Simulation summary

Y$_2$TaNbO$_8$ [C2, no. 5], neutral Nb on the Y site (site 2 of 2), 24-atom simulation cell | LDA | net spin magnetic moment per cell 2 μB | highest spin magnetic moment among all atomic sites 1.263 μB
B20 CoSi [P2$_1$3, no. 198], Fe on the Co site, sublattice concentration 1/16 | GGA-PBE (remark: doubtful) | net spin magnetic moment per cell 0.158 μB | highest spin magnetic moment among all atomic sites 0.016 μB
Mg2SnSe3 [Immm], Bi substituting for Sn, 1 in 5 | LDA (remark: doubtful) | net spin magnetic moment per cell 0.069 μB | highest spin magnetic moment among all atomic sites 0.023 μB
HfSnS$_2$Se$_2$ [P3m1, no. 156], neutral S vacancy (next to 3 Hf), 24-atom simulation cell | GGA-PBE (remark: doubtful: the moment doesn't fit the electron count, so bands are partly filled on this k-mesh) | net spin magnetic moment per cell 1.489 μB | highest spin magnetic moment among all atomic sites 0.441 μB